Simulation summary

r²SCAN run on stannite Ag2ZnSiSe4, -1.5% biaxial strain in the (001) plane finished: E_strained − E_unstrained = 2.251 meV/atom, average in-plane stress (σxx + σyy)/2 (tensile > 0) = -0.990 GPa
r2SCAN+rVV10 run on Sn2HgS3 (I4/mmm, no. 139) finished: electronic density of states near the Fermi level (within about 0.2 eV) = 0.267 states/eV per atom, GH = 18.04 GPa, VRH Young's modulus = 49.55 GPa, C11 = 106.3 GPa, C12 = 63.00 GPa, C13 = 38.59 GPa
GGA-PBEsol run on gamma′-TaCo3 finished: C44 = 191.8 GPa, Poisson's ratio νH in the Hill approximation = 0.268, polycrystalline longitudinal sound velocity = 6.079 km s⁻¹, transverse sound velocity vt of the polycrystalline aggregate = 3.424 km s⁻¹, Debye temperature derived from elastic moduli = 501.8 K
vdW-DF-cx run on KFeF6 (R-3, no. 148), on the lattice of KOsF6 finished: theoretical bandgap energy = 1.43 eV
r²SCAN run on SbAsTe3 (P1, no. 1) finished: formation energy per atom = -0.03 eV/atom
AM05 run on CdCo2AsP (I4mm, no. 107) finished: electronic density of states near the Fermi level (within about 0.2 eV) = 0.685 states/eV per atom, electron spin polarization in an energy window around EF = -3.54 %, highest spin magnetic moment among all atomic sites = 0.118 μB
GLLB-SC run on K4InBrCl4 (Cm, no. 8), +2.4% biaxial strain in the (001) plane, other dimensions held finished: theoretical bandgap energy = 5.39 eV
rev-vdW-DF2 run on PtTa2S4Se2 (C2/m, no. 12), -1.2% uniaxial strain along [010] finished: cell volume per atom = 20.0 Å³ per atom